DFT results

LAK on r²SCAN geometries predicts that a Zn atom (bonded to 4 O; to 5 O without the defect; 2.55 Å from the defect) at an O vacancy holding one H (charge -1; as H on metal; the missing O was bonded to 2 In and 1 Zn; nearest metals In at 1.6 Å, In at 1.8 Å, Zn at 2.2 Å, Zn at 2.6 Å and In at 3.4 Å) in amorphous InGaZnO4 of low density (5.24 g/cm³) (remark: such values missed their lab check; a learned potential made the glass; metals trap two of the electrons, and in HSE06 such forms are almost never as stable as charge +1) has a ⁶⁷Zn quadrupole coupling constant (C_Q) of -21.4 MHz.